DFT results

Q: What does r²SCAN give for tetragonal InIr₃Sc₄ [P4/mmm]?
A: The spectral position of the reflectivity minimum is 500 nm and the dip reflectance is 31 %.